Computed values

AgCu8 (R-3, no. 148); MACE-MPA-0 (machine-learned potential); total energy with respect to the P-31m structure: -0.15 meV per atom
Cr2N (I41/amd, no. 141); RPA@r2SCAN; total energy with respect to the P-31m structure: 50.74 meV per atom